With vdW-DF2, we obtain for atomic nitrogen adsorbed on the clean (111) facet of Au (adsorbate loading of 0.86 per nm²) (remark: the real surface's reconstruction is left out) a d_min(N_ads-Au_surf) of 2.11 angstrom.